{"compound": "monoclinic hafnium oxide", "space_group": "P21/c", "system": "F-Sc pair (F_O–Sc_Hf), charge +1, spin 1/2, on the O site with 3 Hf at a mean 2.08 Å, about C1 symmetry, nucleus: F with 2 Hf at 2.15 to 2.27 Å and 1 Sc at 2.19 Å, part of the defect, 2.78 Å from the atom with the most spin", "method": "HSE06", "remark": "in a test radical the isotropic part was over 25% off the all-electron value", "principal fluorine-19 hyperfine coupling closest to zero [MHz]": -2.12, "intermediate-magnitude principal value of the ¹⁹F hyperfine tensor [MHz]": -2.65, "¹⁹F principal hyperfine coupling constant (largest in magnitude) [MHz]": 39.8, "core contribution to the ¹⁹F Fermi-contact hyperfine coupling [MHz]": -8.12}
{"compound": "A-type lanthanum oxide", "system": "Hf-Hf pair (Hf_La–Hf_La), charge +1, spin 1/2, about C1 symmetry, nucleus: Hf with 6 O at 2.10 to 2.15 Å, part of the defect, 3.96 Å from the atom with the most spin", "method": "HSE06", "remark": "this charge is never the stable one; the isotropic part lacks core polarization", "hafnium-177 hyperfine interaction tensor eigenvalue closest to zero [MHz]": 17.2, "principal component of A(¹⁷⁷Hf) with the second-largest magnitude [MHz]": 17.4, "largest-magnitude principal value of the ¹⁷⁷Hf hyperfine tensor [MHz]": 18.8}
{"compound": "Sn", "space_group": "I41/amd", "system": "white-tin-type structure, in shear on (010) along [001], other stresses relaxed", "method": "r2SCAN", "Sn–Sn distance for the most elongated Sn–Sn neighbor pair under 7.4% shear strain [Å]": 3.099, "Sn–Sn distance for the most elongated Sn–Sn neighbor pair under 7.9% shear strain [Å]": 3.107, "Sn–Sn distance for the most elongated Sn–Sn neighbor pair under 8.8% shear strain [Å]": 3.144, "Sn–Sn distance for the most elongated Sn–Sn neighbor pair under 10.5% shear strain [Å]": 3.190}
{"compound": "a regular O atom (as a self-trapping site) near the interface of amorphous Al2O3 on amorphous InGaZn4O7", "system": "1.8 Å into the amorphous Al2O3 from interface 1, at a site bonded to 2 Al", "method": "r2SCAN", "remark": "one site in one model; shallow levels aren't counted", "equilibrium charge state over the entire bandgap of amorphous InGaZn4O7 [e]": 0.00}
{"compound": "amorphous Ga-Zn-O with Ga:Zn = 1:5", "system": "O atom (bonded to 4 Zn; 3.13 Å from the defect) at an O vacancy (charge +2; the missing O was bonded to 1 Ga and 3 Zn; nearest metals Zn at 2.3 Å, Zn at 2.4 Å, Zn at 2.5 Å, Ga at 3.1 Å and Zn at 3.4 Å)", "method": "HSE06 on r2SCAN geometries", "remark": "such values missed their lab check; a learned potential made the glass; includes a lasting rearrangement of the glass; the sign means little, as η is near 1", "C_Q(¹⁷O) [MHz]": 1.46}
{"compound": "regular Hf-O bond in the near-interface region of HfO2 on the (001) surface of Ge", "system": "1.8 Å into the amorphous HfO2 from interface 1, the upper (001) face of Ge against HfO2, total charge 0, reaction: among the atoms of Hf-O + H2O, a step that breaks Ge-Ge, O-Hf, O-Hf, Hf-O and O-H and forms Ge-O, Hf-O, Hf-O and O-H", "method": "r2SCAN+rVV10", "remark": "one path at one site in one model; an end point may not be fully relaxed; the path dips below its start; not checked against measurements", "initial-state energy, E_IS, with the lone neutral site and H2O in the gas phase as the energy zero [eV]": -0.93}
{"compound": "Be-doped 3C-SiC (F-43m) with 3.12% of the Si sites substituted (1.5×10²¹ cm⁻³)", "system": "neutral dopant in a 3m configuration, repeated periodically, cell clamped at the dopant-free r2SCAN lattice, SO coupling ignored", "method": "LAK on r2SCAN geometries", "remark": "not checked against measurements; another form is close in energy, and other methods may prefer it", "supercell magnetic moment per dopant atom [Bohr magnetons]": 0.86, "local magnetic moment of Be [Bohr magnetons]": 0.03, "magnetization on the sites adjacent to Be [Bohr magnetons]": 0.37}
{"compound": "surface reaction CHCCHCHCCH2C* + O* ⟶ CCH2CCHCHCC* + OH* on the Ir(100) slab", "method": "optB88-vdW//rev-vdW-DF2", "remark": "the same calculation in rev-vdW-DF2 missed its lab check", "reaction barrier referenced to the separately adsorbed reactants [eV]": 1.45}